[r2SCAN ΔSCF on r2SCAN+rVV10 geometries] hydroxylated monoclinic HfO₂ (001) facet with 7.6 μ-OH groups per nm², surface Hf atom (bonded to 6 O, and to O of the adsorbate; 1.1 Å below the adsorbate-free surface's top heavy atom) beside the adsorbed product of the step O-HfCl3* + H2O → O-HfCl2(OH)* + HCl (earlier: HfCl4 binds at O-H and loses Cl as HCl), surface coverage 0.95 nm⁻² (remark: its lab check passed, but had no case like this; the product may have lower forms; less sure for a transition metal in a compound): Hf 4f7/2 binding energy shift relative to the substrate peak = 0.26 eV, Hf 4f7/2 initial-state shift vs. the substrate line = 0.07 eV, Hf 4f7/2 core-level shift from the substrate line (final-state part only) = 0.19 eV